Computed values

[GGA-PBE] Tm3Mn8In (space group P6_3/mmc, hexagonal): atomic volume = 17 Å^3/atom
[HSE] WS3 (space group P4/ncc, tetragonal): theoretical direct gap E_g,dir = 1.465 eV
[CHGNet 0.3.0+D3(BJ) (machine-learned potential)] zinc-blende SiGe (space group F-43m, cubic), at 6 GPa: atomic volume = 20 Å^3/atom
[rVV10] Ga4TeSeS2 (space group P3m1, trigonal): heat of formation = -0.5 eV/atom
[r²SCAN+rVV10] Ag5CoSn2 (space group Pmm2, orthorhombic): near-Fermi-level density of states (DOS, window half-width ≈ 0.2 eV) = 0.501 states/eV per atom
[GGA-PBEsol] RuCu (space group Cmmm, orthorhombic): atomic volume = 13 Å^3/atom
[HSE06@PBE] Ba2CaTeO6 (space group I4/m, tetragonal): theoretical direct gap E_g,dir = 5.161 eV
[GGA-PBEsol] NbV2Si6 (space group C222, orthorhombic), at 4 GPa: cell parameter a = 4.614 angstrom, lattice constant b = 7.927 angstrom, length of lattice vector c = 6.374 angstrom, crystallographic density D_x = 5.175 g/cc, average nearest-neighbor distance ⟨d_NN⟩ = 2.477 angstrom, minimum distance from V to its nearest neighbors = 2.475 angstrom
[GFN1-xTB (tight binding)] Ti3O5 (space group C2/m, monoclinic): near-Fermi-level density of states (DOS, window half-width ≈ 0.4 eV) = 0.862 states/eV per atom
[r²SCAN+rVV10] Ga3P2As (space group P3m1, trigonal), keeping the In3P2As lattice: arithmetic mean of the Voigt and Reuss shear moduli = 35.71 GPa, E_VRH = 68.94 GPa, c11 = 72.35 GPa, c12 = -1.14 GPa, c13 = -5.21 GPa, c33 = 71.89 GPa
[PET-OMat-S (machine-learned potential)] Ti4NbN5 (space group I4/m, tetragonal), biaxially strained by +3% in the (001) plane: strain-induced change in total energy = 29.71 meV per atom, average in-plane stress (σ_xx + σ_yy)/2 (tensile > 0) = 14.79 GPa
[MS2] PbGe (space group F-43m, cubic): atomic volume = 31 Å^3/atom